Calculated properties

r2SCAN+U gives cubic caesium manganese fluoride (Pm-3m) a minimum manganese–fluorine bond distance d<sub>min</sub> of 2.17 Å and a minimum cesium–fluorine bond distance d<sub>min</sub> of 3.06 Å.

r2SCAN+U gives Ba<sub>2</sub>Ti<sub>5</sub>O<sub>9</sub> (Pmm2) a minimum titanium–oxygen bond distance d<sub>min</sub> of 1.87 Å and a minimum barium–oxygen bond distance d<sub>min</sub> of 2.82 Å.

r2SCAN+rVV10 predicts that SrS3 (Aea2) has a smallest sulfur–sulfur separation d<sub>min</sub> of 2.08 Å and a minimum strontium–sulfur bond distance d<sub>min</sub> of 2.98 Å.

r2SCAN+rVV10 predicts that Pt<sub>2</sub>Se<sub>3</sub> (R-3m) has a minimum platinum–selenium bond distance d<sub>min</sub> of 2.44 Å.